Q: What does optB88-vdW//rev-vdW-DF2 give for the reaction Ru(Me-amd)2* + O* → Ru(CH3NC(CH2)NCH3)(Me-amd)* + OH* on Ru(10-11) (Me-amd: N,N'-dimethylacetamidinate) (remark: this method puts whole depositions too far uphill)?
A: The reaction energy (each species adsorbed separately) is 0.18 eV.

Q: What does optB88-vdW//r2SCAN+rVV10 give for the reaction [C4H7O]* + HfCl4 → Cl* + [C4H7O]HfCl3* at a full inhibitor layer of butanal (bound by butanal → C4H7O* + ½ H2; 5.9 per nm²) on bare Mo(110) (1.54 nm² cell) (remark: not checked against measurements)?
A: The reaction energy (from the separated reactants to the adsorbed products) is 0.08 eV.

Task: estimate the r2SCAN+rVV10//rev-vdW-DF2 result for the reaction SiH* → H* + Si* on Rh(111) precovered with 7.0 SiCl per nm² (1.01 nm² cell) (remark: not checked against measurements; the slab's lower magnetic state isn't used).
Answer: reaction energy (each species adsorbed separately) 0.02 eV